{"compound": "barium (Ba)", "space_group": "Im-3m", "method": "WC", "electronic density of states near the Fermi level (within about 0.4 eV) [states/eV per atom]": 1.479}
{"compound": "Si2TaTi", "space_group": "Immm", "system": "aluminum incorporated on the silicon sublattice (Al_{Si}), at a (010) biaxial strain of +1% (ordered structure's axes), site fraction 1/16", "method": "PBE", "electronic density of states near the Fermi level (within about 0.4 eV) [states/eV per atom]": 0.527}